First-principles data

Calculations on F atom transfer from adsorbed SiHF3 to the Si-terminated NbSi2(10-12) surface, leaving SiHF2* with optB88-vdW//rev-vdW-DF2 (remark: not checked against measurements) yield a reaction energy at infinite separation of the adsorbed species of -0.14 eV.

Calculations on the reaction Ba(CH3)* + F* → Ba vacancy + BaF(CH3)(g) at a top Ba atom (originally bonded to 7 F) on (111)-oriented BaF2 surface (periodic surface cell, 1.48 nm² in area) with rev-vdW-DF2//r²SCAN+rVV10 (remark: not checked against measurements) yield a desorption energy (E_des) of the etch product of 5.21 eV.

With r²SCAN+rVV10, we obtain for the ligand transfer F* + SiHCl(CH3)2 → H* + SiFCl(CH3)2, which hands H to a top Al atom (originally bonded to 2 O and 2 F) on amorphous Al2O3 film surface carrying 7.2 fluorine atoms per nm² (periodic surface cell, 1.11 nm² in area) (remark: one patch of a glass that a learned potential made; the surface is metastable, as it has a lower form) a hydrogen-aluminum distance in the transition-state geometry, for the bond that forms of 1.76 angstrom, a silicon-fluorine distance in the transition-state geometry, for the bond that forms of 2.02 angstrom, a r(Si-H) at the TS, bond broken of 1.62 angstrom, a r(F-Al) at the TS, bond broken of 1.76 angstrom and a lower bound on the magnitude of the transition-state imaginary frequency of 104 1/cm.

With transition-state theory on r²SCAN+rVV10, we obtain for a single adatom of Mo on W(110) with one quarter of its top-layer sites taken by Zr (remark: not checked against measurements; the added element's arrangement is assumed) a surface-diffusion hop rate per path, lowest-barrier direction, 25 °C of 1.2e-23 s⁻¹, a surface-diffusion hop rate per path, lowest-barrier direction, 100 °C of 1.9e-16 s⁻¹, a surface-diffusion hop rate per path, lowest-barrier direction, 250 °C of 3.3e-08 s⁻¹ and a surface-diffusion hop rate per path, lowest-barrier direction, 400 °C of 0.0012 s⁻¹.

With harmonic transition-state theory on RPBE//rev-vdW-DF2, we obtain for Mo(HF)NF5* dissociation to MoNF5* + HF* on β-Mo2N(001) (Mo/N termination) (remark: no saddle, as the path falls straight to the products; a reactant or product has no intact minimum) a log10 of the reverse reaction rate per site in s⁻¹ at unit coverages and 300 °C of 9.0.

With ωB97M-V/SMD//B3LYP-D4 with 12 explicit outer waters plus a DLPNO-CCSD(T) correction found without them, we obtain for the aqueous equilibrium [RuO4] + H2O ⇌ [RuO4(OH)]⁻ + H⁺ (remark: the same calculation in ωB97M-V/SMD missed its lab check; the method's mean absolute error on like measurements is 1.9 log units; a large T1 diagnostic; a relaxation didn't converge) an acid dissociation constant (pKa) at 25 °C of 15.8.

With RPBE, we obtain for substitutional Cl on the Si site at the Si-terminated CoSi2(111)/β-Si3N4(0001) coincidence interface (one solute per 0.49 nm² of interface, lattice-matched at 4:1 surface cells with a 0° twist, mismatch strain of -1.2% and -1.2% taken up by Si3N4) (remark: the same calculation in r2SCAN missed its lab check; an idealized interface, with no sites tried inside the Si3N4; the fracture surfaces are metastable) a free-surface minus interface segregation energy per solute atom (Rice-Wang, negative = embrittling), with the solute on the CoSi2 fracture surface of -2.71 eV.

Calculations on the reaction of Ga(C2H5)3 with Si2H6 to form Ga(C2H5)2(SiH3) and SiH3CH2CH3 in the gas phase with PW6B95-D3(BJ)//ωB97X-D3(BJ) (remark: not checked against measurements) yield a ΔH of reaction at 298 K of -28.6 kJ mol⁻¹.

With CCSD(T)//ωB97X-D3(BJ), we obtain for gaseous W(OH) (name: hydroxotungsten) (remark: not checked against measurements) a vertical detachment energy of the anion of 1.21 eV.

With r²SCAN+rVV10+SOC, we obtain for Bi on W's site in free-standing monolayer 2H-WSe2 (remark: such values missed their lab check) a (−/2−) charge transition level above the VBM of 1.72 eV, a (−/2−) charge transition level below the CBM of -0.30 eV and an ε(-1/-2) − E_vac of -3.37 eV.

With r²SCAN+rVV10, we obtain for an N atom (in C5H9N2, which has no bond to the surface; bonded to 3 C; one of 2 alike) of reacted 1,3-dimethylimidazol-2-ylidene (turned into C5H9N2 (with H from the slab, with no bond to the surface)) on OH/H-terminated Si(100)-(2×1) (one of each per dimer, all OH on the same side of the dimer row) (surface coverage 0.85 nm⁻²) (remark: other products may be lower) a shortest N–C bond length of 1.33 angstrom, a maximum N–C bond length of 1.46 angstrom and a height z (z = 0 at the top heavy atom of the adsorbate-free surface) of 1.7 angstrom.

Calculations on Ta segregant at the Ti-terminated Mo(110)/TiN(111) coincidence interface (one solute per 0.98 nm² of interface, lattice-matched at 14:13 surface cells with a 0.8° twist, mismatch strain of 0.2% and -2.7% taken up by TiN) with r²SCAN (remark: not checked against measurements; an idealized interface, with no sites tried inside the TiN) yield a solute segregation energy to the lowest-energy site from a substitutional site in bulk Mo (negative if bound) of 0.08 eV.

Calculations on an O atom (bonded to 1 In and 2 Ga; 3.55 Å from the defect) at interstitial H (charge -1; as a hydroxyl; nearest metals Zn at 2.4 Å, Zn at 2.5 Å, Ga at 2.8 Å, Ga at 2.9 Å and Zn at 2.9 Å) in amorphous In-Ga-Zn oxide (In:Ga:Zn = 1:3:6) with HSE06 on r²SCAN geometries (remark: such values missed their lab check; a learned potential made the glass; it may ionize in a larger cell; metals trap two of the electrons, and in HSE06 such forms are almost never as stable as charge +1) yield a C_Q (e²qQ/h) of ¹⁷O of 6.49 MHz.

With ωB97M-V/C-PCM//B3LYP-D4, we obtain for the Ge-O bond-breaking step in wet etching of GeO2 (modeled by the Ge(OH)F2-OGe(OH)3 cluster) by liquid water (associative reaction in pure water with 3 more waters included explicitly, alternative to the lowest route found) (remark: this method missed its lab check) a ΔG‡ at 25 °C (maximum rise in G from the reactants or any prior minimum) of 33.4 kJ mol⁻¹.

With HSE06-D3(BJ)//r²SCAN+rVV10, we obtain for the reaction Hf(CH3)3* + F* → Hf vacancy + HfF(CH3)3(g) at a top Hf atom (originally bonded to 5 F and 1 O) on amorphous HfO2 film surface carrying 6.7 fluorine atoms per nm² (periodic surface cell, 1.19 nm² in area) (remark: not checked against measurements; one patch of a glass that a learned potential made; the surface is metastable, as it has a lower form) a desorption energy (E_des) of the etch product of 3.49 eV.

Calculations on aniline adsorbed on α-cristobalite SiO2(101) with 4.9 Si-CH3 per nm² (coverage 0.61 per nm², intact) with HSE06-D3//r²SCAN+rVV10 (remark: not checked against measurements) yield an E_slab+ads − E_slab − E_ads,free of -0.55 eV.